Computed values

Within rev-vdW-DF2//r²SCAN+rVV10, the etch step (*Ge)(*GeH)2GeH + HF(g) → (*GeH)2GeHF + *GeH (HF breaking the Ge-Ge back bond) on Ge(110), with one H on each top Ge atom (1.36 nm² cell) (remark: r2SCAN+rVV10 missed its lab check on barriers) is found to have an intrinsic activation barrier (referenced to the adsorbed reactants) of 1.59 eV, a transition-state energy relative to the separated reactants of 1.46 eV and a reverse activation barrier of 1.28 eV.
Within r²SCAN+rVV10, the reaction C2H5* → H* + C2H4(g) (β-hydride elimination; the group's β H atom goes to a surface Si atom that is two bonds from its site) at the two atoms of one dimer (Si-C2H5 and Si-H) on otherwise clean Si(001)-2×1 (2.36 nm² cell) (remark: not checked against measurements; a state with two lone dangling bonds may have a lower, spin-polarized form) is found to have a forward activation energy of 1.85 eV, a backward barrier from the adsorbed products of 0.53 eV and an overall activation energy, largest rise from any state to a later one, with desorption included of 1.88 eV.
The reaction BuPO3H2 → O2P(OH)Bu* + H* (by O-H scission; BuPO3H2 = butylphosphonic acid) on Mo (110), bare (surface cell area 1.12 nm²) was studied in RPBE//r²SCAN+rVV10 (remark: r2SCAN+rVV10 missed its lab check on barriers), where its ΔE‡ (from the adsorbed state) equals 0.18 eV and its transition-state energy relative to the separated reactants equals -0.14 eV.
The etch step (*Si)2(*SiH)GeH + H2O(g) → (*Si)2GeH(OH) + *SiH2 (H2O breaking the Ge-Si dimer bond) on Si0.5Ge0.5(100)-(2×1) slab with every dimer atom bonded to a single H (reactant-state bonds at one Ge centre: r(Ge–H) = 1.54 Å, r(Ge–Si) = 2.40/2.41/2.44 Å, cell area = 1.22 nm²) was studied in HSE06-D3(BJ)//r²SCAN+rVV10 (remark: r2SCAN+rVV10 missed its lab check on barriers; one random arrangement of the alloy), where its ΔE‡ relative to the adsorbed state equals 1.58 eV, its transition-state energy relative to the separated reactants equals 1.34 eV, its reverse activation barrier, Ea,rev equals 1.26 eV and its highest overall barrier between any state and a later state on the energy profile equals 1.58 eV.
The reaction MoOF4 → MoOF3* + F* on Ru (0001), bare (surface cell area 1.01 nm²) was studied in r²SCAN+rVV10 (remark: this method missed its lab check on barriers; a higher saddle may lie on the way; the adsorbed molecule has a nearly broken bond), where its ΔE‡ (from the adsorbed state) equals 0.20 eV.
Within RPBE//r²SCAN+rVV10, the reaction N-H* + N-Hf(NH2)3* → (N)2Hf(NH2)2* + NH3 (condensation; following N-H* + HfCl4 → N-HfCl3* + HCl and then N-HfCl3* + NH3 → N-HfCl2(NH2)* + HCl and then N-HfCl2(NH2)* + NH3 → N-HfCl(NH2)2* + HCl and then N-HfCl(NH2)2* + NH3 → N-Hf(NH2)3* + HCl; the grafted Hf is bonded to one NH and one NH2 of the surface) on NH2- and H-covered AlN(10-10), each outermost Al bearing one NH2 and each outermost N one H (0.93 nm² supercell) (remark: not checked against measurements) is found to have a forward activation energy of 0.62 eV, a backward barrier from the adsorbed products of 0.30 eV and an overall activation energy, largest rise from any state to a later one, with desorption included of 0.94 eV.
The reaction O-H* + YCp3 → O-Y(C5H5)2* + CpH (first ligand exchange) on α-cristobalite SiO2(101) with single silanols (one OH per surface Si) at 4.9 per nm² (1.63 nm² supercell) was studied in RPBE//r²SCAN+rVV10 (remark: r2SCAN+rVV10 missed its lab check on barriers), where its transition-state energy relative to the adsorbed state equals 0.66 eV, its transition-state energy relative to the separated reactants equals 0.78 eV, its backward barrier from the adsorbed products equals 0.90 eV and its overall activation energy, largest rise from any state to a later one, with desorption included equals 0.78 eV.
Within RPBE//r²SCAN+rVV10, the etch step *Ti + *OH + HF(g) + NH3(g) → *Ti-F + H2O(g) + NH3(g) (HF turning OH into H2O, with NH3 as the proton's relay) on hydroxylated anatase TiO2(001) bearing 4.7 terminal OH groups per nm² (1.28 nm² supercell) (remark: not checked against measurements; a barrierless path may exist; a higher saddle may lie on the way; the saddle covers only a later part of the step) is found to have an Ea from the initial state of the path of 0.01 eV, a transition-state energy relative to the separated reactants of -0.54 eV and an overall energy barrier, desorption included (largest energy rise from any state to any later state) of 0.09 eV.
Within rev-vdW-DF2//r²SCAN+rVV10, the reaction SiMe3(NEt2) → C7H18NSi* + H* (by C-H scission, with the H going to the surface's N; SiMe3(NEt2) = (diethylamino)trimethylsilane) on bare TiN(100) (1.16 nm² cell) (remark: r2SCAN+rVV10 missed its lab check on barriers) is found to have a ΔE‡ (from the adsorbed state) of 1.18 eV and a transition-state energy relative to the separated reactants of 0.39 eV.
The reaction Ru(chd)(CO)3 → Ru(chd)(CO)2* + CO (neutral ligand's displacement; chd = 1,3-cyclohexadiene) on monoclinic HfO2(-111) with hydroxyl coverages of 2.3 OH/nm² (terminal) and 2.3 OH/nm² (bridging) (1.31 nm² supercell) was studied in HSE06-D3(BJ)//r²SCAN+rVV10 (remark: not checked against measurements), where its transition-state energy relative to the adsorbed state equals 1.37 eV, its transition-state energy relative to the separated reactants equals 0.34 eV, its backward barrier from the adsorbed products equals 0.36 eV and its overall activation energy, largest rise from any state to a later one, with desorption included equals 1.37 eV.
Within r²SCAN+rVV10, the reaction N-Si(SiCl3)Cl2* + H → N-Si(SiCl3)Cl* + HCl (ligand's removal by a hydrogen atom; following N-H* + Si2Cl6 → N-Si(SiCl3)Cl2* + HCl; the grafted Si is bonded to one NH of the surface; SiCl3 = trichlorosilyl) on β-Si3N4(0001) with 6.0 surface NH2 and 6.0 surface NH species per square nanometre (1.50 nm² supercell) (remark: not checked against measurements) is found to have a transition-state energy relative to the adsorbed state of 0.52 eV, a transition-state energy relative to the separated reactants of 0.41 eV, a backward barrier from the adsorbed products of 0.47 eV and an overall activation energy, largest rise from any state to a later one, with desorption included of 0.52 eV.
Within rev-vdW-DF2//r²SCAN+rVV10, the reaction H* + H* → H2(g) (recombinative desorption) at neighbouring atoms of two dimers in one row (Si-H and Si-H) on otherwise clean Si(001)-2×1 in which one As atom replaces the first atom's dimer partner (2.36 nm² supercell) (remark: r2SCAN+rVV10 missed its lab check on barriers; a bare dimer is flat rather than buckled in some state) is found to have a forward activation energy of 2.00 eV and a backward barrier from the adsorbed products of 0.01 eV.